First-principles data

When the (010) YNbSi$_4$ surface in Amm2 (thickness t = 3.7 Å) is calculated with DFT-PBE, the surface energy is 1.6 J/m2.